[r²SCAN] YAsP₄ (P2₁/m, no. 11): band gap E_g neglecting spin-orbit coupling (r2SCAN) = 0.44 eV
[r²SCAN+U] K₂Cr₃Cl₂F₆ (P2₁/c, no. 14): net magnetization = 0.00 μB per atom
[r²SCAN] SmPS₄ (I4₁/acd, no. 142): electric field gradient V_zz at P = 0.35 ×10²¹ V/m², asymmetry parameter of the electric field gradient at P = 0.95
[r²SCAN+rVV10] HgAlBr₄ (P-1, no. 2): m_e* = 1.10 m₀